Calculated properties

Within DFT (PBE), Pb2Zr2N3Cl3 (Pmm2, orthorhombic) is found to have a lattice parameter a of 4.605 Å, a lattice constant b of 11.36 Å, a unit-cell edge length c of 4.042 Å, a D_calc of 5.854 g cm⁻³ and a mean nearest-neighbor separation of 2.451 Å.

MnCoNi6 (P4/mmm, tetragonal) (-1% uniaxial strain along [001]) was studied in DFT (PBE), where its lattice parameter a equals 3.558 Å, its unit-cell edge length c equals 7.043 Å, its D_calc equals 8.680 g cm⁻³, its mean nearest-neighbor separation equals 2.485 Å, its shortest Mn–neighbor distance in the first coordination shell equals 2.516 Å and its maximum first-shell Mn–neighbour separation r_max equals 2.532 Å.

Within DFT (PBEsol), RbLiAu2 (P4/mmm) (at 8 GPa) is found to have a lattice parameter a of 3.068 Å, a unit-cell edge length c of 7.764 Å, a D_calc of 11.05 g cm⁻³, a mean nearest-neighbor separation of 2.719 Å, a shortest Au–neighbor distance in the first coordination shell of 2.602 Å and a maximum first-shell Au–neighbour separation r_max of 2.874 Å.

In experiments on unstrained AgO (P21/c), the density is 7.483 g/cm³ (298 K). AgO (P42/mmc, tetragonal) (+1.5% biaxial strain in the (001) plane) was studied in DFT (PBEsol), where its lattice parameter a equals 3.275 Å, its unit-cell edge length c equals 5.394 Å, its D_calc equals 7.111 g cm⁻³, its mean nearest-neighbor separation equals 2.121 Å, its shortest Ag–neighbor distance in the first coordination shell equals 2.121 Å and its maximum first-shell Ag–neighbour separation r_max equals 2.121 Å.